Calculated properties

According to SevenNet-0+D3(BJ) (machine-learned potential), SiCO4 (P63mc) has an atomic volume of 13.6 Å3/atom.